## F diffusion into the Mo(111) surface, 5 F adatoms per cell (9.7 per nm²), the least tightly bound one going from its lowest-energy absorbed state up to 2.15 Å deep to the lowest-energy one 2.15–4.3 Å deep, the rest staying on the surface
r2SCAN+rVV10 on rescaled rev-vdW-DF2 geometries results
remark: not checked against measurements; metastable, as a structure with another adatom moved lies lower
overall ΔE‡ (no ZPE correction): 0.41 eV